First-principles data

Formula & Theory & Remark & Result \\
\hline
F$\bar{4}$3m indium phosphide (110) with a Fd$\bar{3}$m magnesium orthogermanate (110) overlayer & r2SCAN+rVV10 with HSE06 band edges & - & valence-band edge of Mg$_{2}$GeO$_{4}$ above that of InP -2.65 eV; conduction-band edge of Mg$_{2}$GeO$_{4}$ above that of InP 1.21 eV \\
R$\bar{3}$m yttrium oxyfluoride (0001) with a P$\bar{1}$ CaGe$_{2}$O$_{5}$(100) overlayer & r2SCAN+rVV10 with HSE06 band edges & - & valence-band edge of CaGe$_{2}$O$_{5}$ above that of YOF -0.663 eV; conduction-band edge of CaGe$_{2}$O$_{5}$ above that of YOF -2.65 eV \\
P2$_{1}$/c lanthanum disilicate (011) with a Pbam Bi$_{2}$Al$_{4}$O$_{9}$(010) overlayer & r2SCAN+rVV10 with HSE06 band edges & - & valence-band edge of Bi$_{2}$Al$_{4}$O$_{9}$ above that of La$_{2}$Si$_{2}$O$_{7}$ 0.0789 eV; conduction-band edge of Bi$_{2}$Al$_{4}$O$_{9}$ above that of La$_{2}$Si$_{2}$O$_{7}$ -3.01 eV \\
P$\bar{3}$m1 BaMg$_{2}$P$_{2}$(0001) with a P2/c gadolinium tantalate (010) overlayer & r2SCAN+rVV10 with HSE06 band edges & 4f levels left out & valence-band edge of GdTaO$_{4}$ above that of BaMg$_{2}$P$_{2}$ -4.13 eV; conduction-band edge of GdTaO$_{4}$ above that of BaMg$_{2}$P$_{2}$ -0.286 eV \\
P4$_{2}$/mnm magnesium fluoride (100) with an I4/mcm cesium azide (112) overlayer & r2SCAN+rVV10 with HSE06 band edges & - & valence-band edge of CsN$_{3}$ above that of MgF$_{2}$ 4.13 eV; conduction-band edge of CsN$_{3}$ above that of MgF$_{2}$ -0.0979 eV \\
Fd$\bar{3}$m carbon(100) with a Pnma strontium carbonate (101) overlayer & r2SCAN+rVV10 with HSE06 band edges & - & valence-band edge of SrCO$_{3}$ above that of C -2.49 eV; conduction-band edge of SrCO$_{3}$ above that of C -1.40 eV \\
Fd$\bar{3}$m silicon(110) with a P4$_{2}$/m palladium sulfide (110) overlayer & r2SCAN+rVV10 with HSE06 band edges & - & valence-band edge of PdS above that of Si -0.505 eV; conduction-band edge of PdS above that of Si -0.739 eV \\
P$\bar{4}$m2 InGaAs$_{2}$(100) [zincblende (110)] with a Pm$\bar{3}$m Sr$_{3}$BiN(110) overlayer & r2SCAN+rVV10 with HSE06 band edges & - & valence-band edge of Sr$_{3}$BiN above that of InGaAs$_{2}$ 1.04 eV; conduction-band edge of Sr$_{3}$BiN above that of InGaAs$_{2}$ 1.21 eV \\
Cmcm SnSe(010) on F-43m AlSb(110) & r2SCAN+rVV10 with HSE06 band edges & - & valence-band edge of SnSe above that of AlSb -0.549 eV; conduction-band edge of SnSe above that of AlSb -1.61 eV \\
P63mc KSnAs(10-10) on F-43m GaSb(110) & r2SCAN+rVV10 with HSE06 band edges & - & valence-band edge of KSnAs above that of GaSb -0.153 eV; conduction-band edge of KSnAs above that of GaSb 0.0933 eV \\
I$\bar{4}$2d copper gallium diselenide (101) with a R$\bar{3}$m strontium cyanamide (11$\bar{2}$0) overlayer, coincidence cell 2 & r2SCAN+rVV10 with HSE06 band edges & - & valence-band edge of SrCN$_{2}$ above that of CuGaSe$_{2}$ -1.51 eV; conduction-band edge of SrCN$_{2}$ above that of CuGaSe$_{2}$ 1.53 eV \\
R$\bar{3}$m bismuth telluride (0001) with a Fm$\bar{3}$m cesium hexachloroplumbate(IV) (111) overlayer & r2SCAN+rVV10 with HSE06 band edges & - & valence-band edge of Cs$_{2}$PbCl$_{6}$ above that of Bi$_{2}$Te$_{3}$ -2.15 eV; conduction-band edge of Cs$_{2}$PbCl$_{6}$ above that of Bi$_{2}$Te$_{3}$ 0.0116 eV \\